First-principles data

zinc-blende GeSi(110) (space group F4̄3m, cubic), 7.8 Å film, hydrogen-capped by DFT (PBE) => ionization potential 4.6 eV
GaInSb₂(112̄0) (space group P3m1, trigonal), 6.7 Å film by DFT (PBEsol) => ionization potential 4.9 eV
cerussite (PbCO3) (space group Pnma), (010) surface, 5.2 Å film by HSE06@PBE => ionization potential 7.9 eV
CsMgCl3, (11-20) film, about 7 Å thick (on the ordered crystal's own axes), with I for the outermost Cl by PBE0@PBE => ionization potential 7.1 eV